DFT results

| crystal | symmetry | case | functional | result | experiment |
|---|---|---|---|---|---|
| tetragonal In₂AgCuPd₂Zr₂ | P4̄m2 | - | r2SCAN | temperature coefficient of resistance (TCR) at 300 K 0.35 % per K; 77 K resistivity 7.0 uOhm cm; ρ_wire (8 nm, 300 K, best of three axes) 54 uOhm cm; current-weighted electron mean free path at 300 K 6.0 nm; transport relaxation time τtr (Drude model, 300 K) 11 fs; κe (Wiedemann–Franz, 300 K) 22 W/mK | - |
| monoclinic RuNiCaO₆ | C2 | at 600 K | r²SCAN+U | phonon thermal conductivity 2.6 W/mK; isotope-pure lattice thermal conductivity (LTC) 2.6 W/mK; phonon thermal conductivity κph in grains of size 100 nm 2.3 W/mK; lattice thermal diffusivity αL 0.81 mm²/s; isochoric heat capacity per unit volume 3.20 MJ/(m³ K); heat-capacity-weighted anharmonic phonon linewidth as a percentage of frequency 4.6 | - |
| rhombohedral BiSb₃Te₆ | R3̄m | - | r²SCAN+rVV10 | dω/dP of the highest-frequency phonon 2.1 cm-1/GPa; −d ln ω_max/d ln V 0.30; lowest Grüneisen parameter among modes from 50 cm-1 upward 0.1; bulk modulus (K) 28 GPa | Bi0.5Sb1.5Te3 (alloy, R-3m): bulk modulus 43.7 GPa (initial sample before powdering, 4 mass% excess Te, ultrasonic) |
| rhombohedral NiCa₄O₆ | R3̄c | at 600 K | r²SCAN+U | phonon frequency below which 50% of the heat is carried for a grain size of 100 nm 107 cm-1; phonon frequency below which 90% of the heat is carried for a grain size of 100 nm 350 cm-1 | - |
| fluorite-type Sn₂Pt | Fm3̄m | at 300 K | r2SCAN | phonon frequency at which cumulative κ_lat reaches 50% of the total 50 cm-1; phonon frequency at which cumulative κ_lat reaches 90% of the total 130 cm-1 | - |
| cubic nickel orthosilicate | Fd3̄m | at 600 K | r²SCAN+U | phonon frequency at which cumulative κ_lat reaches 50% of the total 96 cm-1; phonon frequency at which cumulative κ_lat reaches 90% of the total 225 cm-1 | - |
| tetragonal YbClF | P4/nmm | - | r2SCAN | enthalpy of formation -3.4 eV atom⁻¹ | - |
| post-perovskite iron(III) oxide | Cmcm | - | r²SCAN+U and HSE06 | max. polar LO freq. 663 cm-1 | - |